CsRb14Tl27 in P-62m / r²SCAN / states at the Fermi level per eV per atom of its element (Tl 6s) 0.062 / states at the Fermi level per eV per atom of its element (Tl 6p) 0.48
PdIr₂Rh in R-3m / r²SCAN / states at the Fermi level per eV per atom of its element (Rh 4d) 1.50 / states at the Fermi level per eV per atom of its element (Ir 5d) 1.10 / states at the Fermi level per eV per atom of its element (Pd 4d) 0.99
CaPt2In5 in Immm / r²SCAN / states at the Fermi level per eV per atom of its element (Ca 3d) 0.20 / states at the Fermi level per eV per atom of its element (Pt 5d) 0.18 / states at the Fermi level per eV per atom of its element (In 5s) 0.047 / states at the Fermi level per eV per atom of its element (In 5p) 0.26
CrMn₄S₈ in R-3m / r²SCAN / states at the Fermi level per eV per atom of its element (Mn 3d) 0.34 / states at the Fermi level per eV per atom of its element (Cr 3d) 0.21 / states at the Fermi level per eV per atom of its element (S 3p) 0.27
InZn₁₁Au in C2/m / r²SCAN / states at the Fermi level per eV per atom of its element (Au 5d) 0.059 / states at the Fermi level per eV per atom of its element (Zn 3d) 0.007 / states at the Fermi level per eV per atom of its element (In 5s) 0.11 / states at the Fermi level per eV per atom of its element (In 5p) 0.24
Fe₂LaC₃ in Cmcm / r²SCAN / states at the Fermi level per eV per atom of its element (La 5d) 0.070 / states at the Fermi level per eV per atom of its element (La 4f) 0.017 / states at the Fermi level per eV per atom of its element (Fe 3d) 0.12 / states at the Fermi level per eV per atom of its element (C 2p) 0.038
Ca3Pt3Zn in Cmcm / r²SCAN / states at the Fermi level per eV per atom of its element (Ca 3d) 0.24 / states at the Fermi level per eV per atom of its element (Pt 5d) 0.17 / states at the Fermi level per eV per atom of its element (Zn 3d) 0.009
CrTh2N3 in Immm / r²SCAN / states at the Fermi level per eV per atom of its element (Cr 3d) 0.15 / states at the Fermi level per eV per atom of its element (Th 6d) 0.13 / states at the Fermi level per eV per atom of its element (Th 5f) 0.094 / states at the Fermi level per eV per atom of its element (N 2p) 0.024